DFT results

## monoclinic Gd<sub>3</sub>RbTl<sub>2</sub>S<sub>6</sub> (C2/m, No. 12)
PBEsol results
largest local spin magnetic moment μ<sub>spin</sub>: 6.922 Bohr magnetons

## rhombohedral MoGeO<sub>2</sub> (R-3m, No. 166), uniaxially strained by -2% along [11-20]
r²SCAN results
volume: 11.6 Å^3/atom

## SrCaMgTeO6 (Cm)
PBEsol results
G<sub>Hill</sub>: 62.79 GPa
Young's modulus (Voigt–Reuss–Hill average): 162.2 GPa
maximum zone-centre vibrational frequency of the computational cell: 737.5 cm⁻¹
isotropic Poisson ratio (VRH): 0.292
speed of sound (longitudinal, polycrystalline): 6.429 km s⁻¹
transverse wave speed c<sub>T</sub> in a polycrystalline solid: 3.487 km s⁻¹

## orthorhombic ordered Sn<sub>0.5</sub>Si<sub>0.125</sub>Ge<sub>0.375</sub> (Pmm2, No. 25)
SevenNet-l3i5 (machine-learned potential) results
formation energy per atom: 0.05 eV atom⁻¹